r²SCAN on HSE06 geometries gives the Cu interstitial adjacent to a substitutional C impurity at the O site in alpha-quartz silica [P3₂21] (charge +1, spin 1, about C1 symmetry, nucleus: Si with 3 O at 1.61 to 1.62 Å and 1 C at 1.79 Å, 1.79 Å from the atom with the most spin) (remark: the ground state is unsure; the isotropic part lacks core polarization) an A_iso(²⁹Si) of 23.3 MHz and a ²⁹Si dipolar hyperfine coupling T (A∥ = a_iso + 2T) of -1.21 MHz. PBEsol on HSE06 geometries predicts that Sn on a lattice site adjacent to Ga on a lattice site in silicon-I (charge 0, spin 1/2, about C3v symmetry, nucleus: Si with 3 Si at 2.34 to 2.36 Å and 1 Ga at 2.36 Å, 3.94 Å from the atom with the most spin, mean of 3 alike) (remark: probably depends on the cell's size; the isotropic part lacks core polarization) has an A_iso(²⁹Si) of -0.32 MHz and a ²⁹Si dipolar hyperfine coupling T (A∥ = a_iso + 2T) of -2.61 MHz. hybrid DFT (HSE06) predicts that interstitial Au in β-Si3N4 [P63/m] (charge 0, spin 1/2, about C3h symmetry, nucleus: Si with 4 N at 1.72 to 1.75 Å, 3.09 Å from the atom with the most spin, mean of 6 alike) (remark: the isotropic part lacks core polarization) has an A_iso(²⁹Si) of -0.82 MHz and a ²⁹Si dipolar hyperfine coupling T (A∥ = a_iso + 2T) of -0.55 MHz. DD-PBE0 on HSE06 geometries gives a substitutional Ti impurity at the Si site in sinoite (disilicon dinitride oxide) (charge -1, spin 1/2, about C1 symmetry, nucleus: Si with 1 O at 1.64 Å and 3 N at 1.67 to 1.75 Å, 2.99 Å from the atom with the most spin) (remark: the isotropic part lacks core polarization) an A_iso(²⁹Si) of -18.3 MHz and a ²⁹Si dipolar hyperfine coupling T (A∥ = a_iso + 2T) of -0.96 MHz. PBEsol on HSE06 geometries predicts that the F interstitial adjacent to a substitutional F impurity at the C site in 4H-silicon carbide [P6₃mc] (4H polytype, charge +1, spin 1/2, on the quasi-cubic site of C, about C1 symmetry, nucleus: Si with 4 C at 1.89 to 1.91 Å, 3.26 Å from the atom with the most spin) (remark: probably depends on the cell's size; the isotropic part lacks core polarization) has an A_iso(²⁹Si) of -120 MHz and a ²⁹Si dipolar hyperfine coupling T (A∥ = a_iso + 2T) of -0.55 MHz. hybrid DFT (HSE06) predicts that a Si-site vacancy adjacent to a substitutional C impurity at the Si site in zinc-blende Si₀.₅Ge₀.₅ (an ordered alloy, charge +1, spin 1/2, about Cs symmetry, nucleus: Si with 4 Ge at 2.40 to 2.42 Å, 6.33 Å from the atom with the most spin) (remark: sensitive to the k-mesh; the isotropic part lacks core polarization) has an A_iso(²⁹Si) of -5.12 MHz and a ²⁹Si dipolar hyperfine coupling T (A∥ = a_iso + 2T) of -4.07 MHz.